DFT results

At the HISS level, ZnHfO3 (R3c) ([1-100] axis strained uniaxially by +0.75%) shows a calculated smallest direct gap of 6.333 eV. At the hybrid DFT (HSE06) level, LaAgO3 (Ama2) shows a formation energy of -1.8 eV/atom.